Computed values

HSE06-D3(BJ)//r2SCAN+rVV10 run on a-SiO2 (4.1 F/nm²), etch step (*O)2SiF2 + HF(g) + NH3(g) → (*O)SiF3 + *OH + NH3(g) (HF breaking the Si-O back bond, with NH3 as the proton's relay), Si site, starting coordination 2 F (1.56, 1.58 Å) + 2 O (1.60, 1.61 Å), rupture of the 1.61 Å bond, lateral cell area 1.45 nm² (remark: not checked against measurements; a lower adsorbed state, with the proton already passed, may exist; one patch of a glass that a learned potential made; one site of one small amorphous model; the surface is metastable, as it has a lower form) finished: energy change on co-adsorbing the two unreacted molecules (negative means bound) = -1.21 eV